With DFT-r2SCAN, we obtain for HfTaB$_3$ (space group Cmcm) a density of 12.51 g/cm³, an energy above competing phases of 18 meV/atom, a cohesive energy of 7.55 eV/atom and a states at Fermi level of 0.14 per eV per atom.
Calculations on Li5InO4 (space group Pbca) with DFT-HSE06 yield an energy above competing phases of 26 meV/atom.
Calculations on Ti$_2$Ta$_{14}$WSi$_4$B$_{18}$ (space group Cmmm) with DFT-r2SCAN yield a volume of 11.0 Å³ per atom.
Calculations on Y$_2$Cu$_2$O$_2$(OH)SeS (space group R3m) with r2SCAN+D4 yield a volume of 14.6 Å³ per atom.
Calculations on Ag$_3$VTe$_4$ (space group P$\bar{4}$3m) with HSE06 with spin-orbit coupling yield a calculated band gap of 1.09 eV.
Calculations on the (100) face of Ti$_3$TaN$_2$ (space group Cmcm) with DFT-r2SCAN yield a surface energy of 2.52 J/m².
With DFT-r2SCAN, we obtain for Ta3Ru8Sn5 (space group Cmmm) a bulk modulus of 228 GPa.
Calculations on HgBeF$_4$ (space group Pmn2$_1$) with DFT-r2SCAN yield a net magnetic moment of 0.00 μB per atom.
Calculations on AgZn$_2$InTe$_4$ (space group I$\bar{4}$2m) with r2SCAN+rVV10 yield a density of 5.83 g/cm³, an energy above competing phases of 10 meV/atom and a cohesive energy of 2.80 eV/atom.
Calculations on Y$_3$Bi$_{13}$O$_{24}$ (space group R3) with DFT-HSE06 yield a calculated band gap of 3.43 eV.
Calculations on the P$_{\mathrm{S}}$ defect in AgMgAsS$_3$ (space group P2$_1$3) with the study of a defect (r2SCAN, along one configuration coordinate) yield a room-temperature width of the acceptor's emission band of 0.35 eV and a defect's Huang-Rhys factor of 20.6.
Calculations on La$_3$SnN (space group R$\bar{3}$m) with DFT-PBEsol yield a mean surface energy of the equilibrium shape of 0.92 J/m², a share of the equilibrium shape on its main form of face of 32 %, a flatness of the equilibrium shape of 1, an elongation of the equilibrium shape of 1.21, a sphericity of the equilibrium shape of 0.95 and a formation energy of a 5 nm particle of -0.843 eV per atom.